First-principles data

r2SCAN with a full core hole run on amorphous indium gallium zinc oxide with an atomic ratio of In:Ga:Zn = 1:1:4, O atom (neighbours Ga at 1.88 Å (which has 4 O), Zn at 1.95 Å (4 O), In at 2.16 Å (6 O)), non-defective cell, melt-quench realization 6, spectrum broadened by 1 eV, photon energies calibrated using the experimental ZnO peak (remark: not checked against measurements; a learned potential made the glass) finished: absolute height of the 1st of 2 peaks in the oxygen K-edge absorption spectrum = 1.10 Mb, peak absorption cross section at the oxygen K edge (2nd peak out of 2) = 0.71 Mb
LAK with a full core hole on r2SCAN geometries run on amorphous GaZnO_x (Ga/Zn = 1/2), O atom (neighbours Ga at 1.93 Å (which has 4 O), Ga at 1.97 Å (4 O), Zn at 2.05 Å (4 O), Ga at 2.08 Å (4 O); 2.69 Å from the defect) at an O vacancy (charge +2; the missing O was bonded to 2 Ga and 2 Zn; nearest metals Ga at 2.1 Å, Zn at 2.4 Å, Zn at 2.8 Å, Ga at 3.0 Å and Zn at 3.4 Å), broadening width 1 eV, energies corrected to reproduce the experimental peak in ZnO (remark: not checked against measurements; a learned potential made the glass; includes a lasting rearrangement of the glass) finished: absolute height of the 1st of 3 peaks in the oxygen K-edge absorption spectrum = 1.43 Mb, peak absorption cross section at the oxygen K edge (2nd peak out of 3) = 1.17 Mb, O K-edge absorption cross section at the 3rd of 3 peaks = 0.41 Mb